TaBiBa2O6 (R-3, #148), antimony incorporated on the bismuth sublattice, 1 in 4 by DFT (LDA) (remark: doubtful: it includes the strain energy of another functional's geometry) => substitution energy 0.12 eV
VTa4Ti3C4 (P3m1, #156), hafnium incorporated on the titanium sublattice (site 1 of 3), 1 in 12 by OFR2 (remark: doubtful: it includes the strain energy of another functional's geometry) => substitution energy 0.09 eV
RbTl2InBr4 (P2/m), Hg substituting for Tl (site 1 of 2), 1 in 8 by SevenNet-0 (machine-learned potential) => substitution energy 1.18 eV
titanite-type CaGe2O5 (C2/c, #15), tantalum incorporated on the germanium sublattice (6-fold site), 1 in 8 by DFT (PBEsol) => substitution energy -2.59 eV
Y2MgCa (P4mm, #99), cadmium incorporated on the calcium sublattice, 1 in 8 by PET-OMAD-S (machine-learned potential) => substitution energy -0.30 eV
ordered Sc0.25In0.5Ga0.25N (Cm, #8), zirconium incorporated on the scandium sublattice, 1 in 4 by hybrid DFT (HSE06) => substitution energy 1.78 eV
hexagonal CrSi2, sulfur incorporated on the silicon sublattice, 1 in 18 by DFT (PBEsol) => substitution energy 2.35 eV
Mo5B3 (Fmmm), S substituting for B (10-fold site), 1 in 12 by r²SCAN+SOC => substitution energy 0.95 eV
CaLaCo4Ge4 (P4/mmm), Y substituting for La, 1 in 4 by DFT (r2SCAN) => substitution energy -0.13 eV
atokite (SnPd3), bismuth incorporated on the palladium sublattice, 1 in 24 by DFT (r2SCAN) (remark: doubtful) => substitution energy 2.13 eV
GaBNP (Pmc21, #26), germanium incorporated on the boron sublattice, 1 in 8 by DFT (LDA) (remark: doubtful: it includes the strain energy of another functional's geometry) => substitution energy 1.86 eV
Ga2ZrSc2 (P4/mbm, #127), silicon incorporated on the gallium sublattice, 1 in 12 by DFT (PBEsol) => substitution energy -0.54 eV
rhombohedral BaBiO3 (R-3), As substituting for O, 1 in 18 by SevenNet-l3i5 (machine-learned potential) (remark: doubtful: the cells may differ in a second way, such as a distortion that only some of them made, so their differences needn't come from the stated change) => substitution energy 1.08 eV
CuCa4 (Pm-3m, #221), lithium incorporated on the copper sublattice, 1 in 8 by PET-OMAD-S (machine-learned potential) => substitution energy 0.78 eV
MoTiV2S8 (Pmm2, #25), cadmium incorporated on the vanadium sublattice (site 2 of 2), 1 in 4 by DFT (LDA) (remark: doubtful: it includes the strain energy of another functional's geometry) => substitution energy 5.41 eV
PtSn3S4Se4 (Pm, #6), bismuth incorporated on the tin sublattice (next to 3 S and 3 Se), 1 in 6 by DFT (r2SCAN) (remark: doubtful: it includes the strain energy of another functional's geometry) => substitution energy 1.43 eV
Ir5Ge7 (I4mm), Fe substituting for Ir (5-fold site), 1 in 15 by vdW-DF-cx (remark: doubtful: it includes the strain energy of another functional's geometry) => substitution energy 0.42 eV
Bi2PtSe (R-3m, #166), tellurium incorporated on the selenium sublattice, 1 in 7 by PET-OMat-S (machine-learned potential) (remark: doubtful: it relaxed to a cell whose proportions differ from the given one's by over 8%) => substitution energy 0.32 eV
In3Pd2 (P-3m1, #164), manganese incorporated on the palladium sublattice, 1 in 12 by MACE-MPA-0 (machine-learned potential) => substitution energy 1.63 eV
PtCoIr2 (P4mm, #99), palladium incorporated on the cobalt sublattice, 1 in 8 by DFT (r2SCAN) (remark: doubtful: it includes the strain energy of another functional's geometry) => substitution energy 0.14 eV
GaIn2Se3 (C2/m, #12), cadmium incorporated on the indium sublattice (next to 1 In and 3 Se), 1 in 12 by HSE06+D3(BJ) (remark: doubtful: it includes the strain energy of another functional's geometry) => substitution energy 1.23 eV
InNaGe (F-43m, #216), cadmium incorporated on the sodium sublattice, 1 in 8 by DFT (PBEsol) => substitution energy 0.86 eV
VPt2Pd6 (Fmmm), Cu substituting for Pt, 1 in 6 by DFT (PBEsol) => substitution energy 0.03 eV
NbRuCu (I4mm), Ti substituting for Nb, 1 in 9 by rev-vdW-DF2 (remark: doubtful: it includes the strain energy of another functional's geometry) => substitution energy -0.77 eV